aqueous cleavage of the Si-B bond of SiH2(OH)-BH3⁻ (a cluster model of boron-doped silicon) by F⁻ with NH4⁺, 3 further explicit waters, etchant at 1 mol/L, its parts already together, direct path with no adduct
functional: PBE0-D3(BJ)/SMD//B3LYP-D4
remark: this method missed its lab check
Gibbs energy ΔG of the post-reactive complex relative to the reactants at infinite separation (25 °C): -52.8 kJ/mol